Calculated properties

Compound, Symmetry, Case, Functional, Remark, Result
Zr2CoAu, P4/mmm, 197Au Mössbauer spectrum, r²SCAN, -, Au Mössbauer ΔEQ -1.37 mm/s; principal component of the electric field gradient at the gold site -12.9 ×10²¹ V/m²; EFG asymmetry parameter η at the Au site 0.00
orthorhombic Ca6PtAg5, Cmmm, -, r²SCAN, -, principal component of the electric field gradient at the platinum site 1.94 ×10²¹ V/m²; EFG asymmetry parameter η at the Pt site 0.36
shandite-type Co3InSnS2, -, -, GW (G0W0@HSE06), -, calculated bandgap 0.62 eV
tetragonal CoAu2Zn5, I4/mmm, -, r²SCAN, -, principal component of the electric field gradient at the gold site -4.72 ×10²¹ V/m²; EFG asymmetry parameter η at the Au site 0.02
tetragonal Sc2WO6, P42/mnm, "native W interstitial, under the most favorable growth conditions for the defect", r2SCAN with HSE06 band edges, further charges may be stable, formation energy at the VBM for charge state +5 -10.16 eV; formation energy at the VBM for charge state +4 -7.97 eV; formation energy at the VBM for charge state +3 -5.09 eV; formation energy at the VBM for charge state +2 -2.38 eV; formation energy at the VBM for charge state +1 0.61 eV; formation energy at the VBM for charge state 0 3.93 eV
rhombohedral Cr2Rh2N, R-3m, -, r2SCAN + spin-orbit coupling, -, magnetocrystalline anisotropy coefficient 0.22 MJ/m³; magnetic anisotropy energy (MAE) 0.040 meV per magnetic atom
R-3m RbDyO2(10-14) on top of R-3m Bi2Te3(0001), -, -, r2SCAN+rVV10 with HSE06 band edges, 4f levels left out, valence band discontinuity ΔEv (positive if higher in RbDyO2) -0.02 eV; conduction band discontinuity ΔEc (positive if higher in RbDyO2) 4.94 eV
orthorhombic Lu3TaO7, C2221, -, r²SCAN, -, e⁻ polaron eff. mass 4.4 m₀
hexagonal GaS, -, free holes, r2SCAN + spin-orbit coupling, -, Seebeck coefficient at 900 K and a carrier concentration of 1e+21 cm⁻³ 84 uV/K
rutile TiO2, -, Re incorporated on the Ti sublattice, r2SCAN with HSE06 band edges, -, "zero-phonon energy for hole capture at a centre of charge +2 1.93 eV; lattice relaxation energy for hole capture by the +2 charge state 0.84 eV; mean energy of the phonons coupled to hole capture by a centre of charge +2 76 meV; lower limit on the Huang–Rhys factor for hole capture by a center of charge +2 11.1; classical barrier for nonradiative hole capture in charge state +2 0.35 eV; Eem (radiative h⁺ capture, initial charge +2) 1.09 eV"
honeycomb Na2IrO3, -, -, r²SCAN, -, size of the spin moment per iridium atom with spin-orbit interaction included 0.34 μB
Fd-3m MgSc2S4(100) deposited on I4/mmm Ba2HfS4(001), -, -, r2SCAN+rVV10, -, ideal work of separation (W_sep) 0.70 J/m^2